Simulation summary

At the a mean-field microkinetic model on RPBE//rev-vdW-DF2 (worse than guessing on published processes) level, Mo(110) surface under thermal ALD of Mo with Mo(CH₂CHCH₂)₄, NH₃ and H₂ supplied in turn (doses: 10 Pa for 2 s then 100 Pa for 10 s then 100 Pa for 10 s, with 5 s purges) (remark: this model missed its lab check; the precursor already loosens a ligand as it lands; the model has no sink for the precursor's carbon, so any that stays limits growth; no growth of Mo, with solid C favoured; that may be false, as this functional puts deposition too far uphill) shows a net number of Mo atoms deposited per unit area per cycle at 100 °C of 0.00 atoms/nm², a net number of Mo atoms deposited per unit area per cycle at 200 °C of 0.00 atoms/nm², a net number of Mo atoms deposited per unit area per cycle at 300 °C of 0.00 atoms/nm² and a net number of Mo atoms deposited per unit area per cycle at 400 °C of 0.020 atoms/nm².